{"formula": "Fe4LaP12", "sg": "Im-3", "experimental value": "band gap = 0 eV (Fe4LaP12 type, a metal, no gap)", "xc": "optB86b-vdW", "computed electronic band gap [eV]": 0.0}
{"formula": "ordered Zr0.5Ti0.5Si2", "sg": "C2/m", "xc": "r2SCAN", "computed electronic band gap [eV]": 0.0}